When Hf₃Se₄Te₂ (C2/m) is calculated with rev-vdW-DF2, the ΔEf is -1.16 eV per atom.
When FePt3Pd8 (P2/m) is calculated with r2SCAN-L, the magnetic moment is 0.51 μ_B/atom.
When Zr2MoSn2Se10 (P3m1) is calculated with r2SCAN+rVV10, the density of states N(E) averaged over approximately EF ± 0.4 eV is 0.236 states/eV per atom.
We ran rVV10 on C₂₈H₂₀N₂O₄ (C2/c) (external pressure of 3 GPa) and found that its computed Eg (direct) is 1.185 eV.